Computed values

- SiGe (space group F-43m) doped with 3.7×10²⁰ cm⁻³ Al occupying 1.56% of the Ge sublattice, neutral dopants arranged periodically in an ordered alloy, fixed undoped r2SCAN cell, without spin-orbit interaction: TASK on r2SCAN geometries (remark: not checked against measurements) penetration of the Fermi level into the valence band 0.208 eV, depth of EF below the CB edge 1.272 eV
- near-interface oxygen vacancy in a-Al₂O₃/a-InGa₃Zn₂O₈, 1.9 Å into the amorphous Al2O3 from interface 2, total charge +1, reaction: H in the O vacancy → the vacancy + H on a nearby anion: HSE06 (remark: one path at one site in one model; more than one step, with one saddle converged; not checked against measurements) ΔE‡ (forward) 2.64 eV, reverse barrier 0.83 eV